Calculated properties

Compound, Space group, Case, Theory, Remark, Result
Ni2Ta3, "I4/mmm, No. 139", -, r2SCAN, -, density of states within about 0.4 eV of the Fermi energy 0.732 states/eV per atom
TaMo2VS8, "Pmm2, No. 25", +1.5% shear strain between [010] and [100], rVV10, -, density of states within about 0.4 eV of the Fermi energy 0.546 states/eV per atom; E(ε) − E(0) 0.124 meV per atom; shear stress τ 0.132 GPa
Ga4Al3N4As3, R3m, -, TASK, -, density of states within about 0.4 eV of the Fermi energy 0.050 states/eV per atom
hexagonal cobalt(II) sulfide, -, -, HSE06, -, density of states within about 0.4 eV of the Fermi energy 0.328 states/eV per atom; frequency of the highest optical mode at Γ in the computed cell 400.0 1/cm
Au5Pd3Pt4, "Cm, No. 8", -, r2SCAN+SOC, -, density of states within about 0.4 eV of the Fermi energy 0.814 states/eV per atom
Al5Mo, "R-3c, No. 167", -, r2SCAN, -, density of states within about 0.4 eV of the Fermi energy 0.257 states/eV per atom
Zr3N, "P6_322, No. 182", -, HSE12s, -, density of states within about 0.4 eV of the Fermi energy 0.433 states/eV per atom
ZnAu, "Pmma, No. 51", -, HSE12s, -, density of states within about 0.4 eV of the Fermi energy 0.190 states/eV per atom
ScCaBa2Sb2, "P-4m2, No. 115", -, r2SCAN, "doubtful: the average over energy may be far from the value at the Fermi level itself, and can even change the other way", density of states within about 0.4 eV of the Fermi energy 1.119 states/eV per atom
C2NbMo3, "P-3m1, No. 164", -, vdW-DF-cx, -, density of states within about 0.4 eV of the Fermi energy 0.458 states/eV per atom
TaAlSe4, "P2/c, No. 13", -, LDA, -, density of states within about 0.4 eV of the Fermi energy 0.269 states/eV per atom
Ti3AsN2, "P6_3/mmc, No. 194", on the lattice of Ti3AuN2, MS2, "doubtful: the average over energy may be far from the value at the Fermi level itself, and can even change the other way", density of states within about 0.4 eV of the Fermi energy 0.611 states/eV per atom
Al3NiRh2, "P4/mmm, No. 123", -, r2SCAN, -, density of states within about 0.4 eV of the Fermi energy 0.371 states/eV per atom
Al5Ru, "I4/mcm, No. 140", on the lattice of CoAl5, TM, -, density of states within about 0.4 eV of the Fermi energy 0.414 states/eV per atom
LaPtSi3, Fmm2, -, HSE06, -, density of states within about 0.4 eV of the Fermi energy 0.230 states/eV per atom
Lu3S4, "C2/m, No. 12", -, WC, -, density of states within about 0.4 eV of the Fermi energy 0.235 states/eV per atom
Ti3WSSe7, "P3m1, No. 156", -, r2SCAN+D3(BJ), -, density of states within about 0.4 eV of the Fermi energy 0.340 states/eV per atom
Mo3SnS6Te2, "P3m1, No. 156", -, PBEsol, -, density of states within about 0.4 eV of the Fermi energy 0.141 states/eV per atom
Pd3NiRu4Si4, "I-42m, No. 121", -, LDA, -, density of states within about 0.4 eV of the Fermi energy 0.972 states/eV per atom; highest spin magnetic moment among all atomic sites 0.001 Bohr magnetons
La6As2SbBi3, "C2/m, No. 12", at 6 GPa, optB88-vdW, -, density of states within about 0.4 eV of the Fermi energy 0.221 states/eV per atom
In4Al2N5Sb, P3m1, -, r2SCAN, doubtful, density of states within about 0.4 eV of the Fermi energy 0.126 states/eV per atom
GaZr2C, "C2/m, No. 12", -, HSE03, -, density of states within about 0.4 eV of the Fermi energy 0.298 states/eV per atom
Zn3CoMg2, "R-3m, No. 166", -, r2SCAN, -, density of states within about 0.4 eV of the Fermi energy 0.444 states/eV per atom
PtMoO4, "I4_1md, No. 109", on the lattice of MnPtO4, PBEsol, -, density of states within about 0.4 eV of the Fermi energy 0.528 states/eV per atom